First-principles data

Cs2TaNBr4 (space group P4mm, No. 99) was studied in HSEsol, where its theoretical minimum direct band gap equals 2.41 eV, its ρ equals 4.68 g/cc and its formation energy ΔE_cp relative to the most competing phases equals 156 meV/atom. the calcium magnesium beryllium phosphide CaMgBe4P4 (space group P-3m1, No. 164) was studied in DFT (r2SCAN), where its shear modulus equals 64 GPa and its elastic modulus equals 156 GPa.